Computed values

crystal; symmetry; system; method; remark; result
MgInBr2Cl; P4/mmm; +3% uniaxial strain along [110]; revM11; -; calculated E_g (direct) 8.290 eV
Ba2AuO2Cl; R-3m; +1% biaxial strain in the (11-20) plane; PBEsol; without LO-TO splitting; ω_max(Γ) 587 cm-1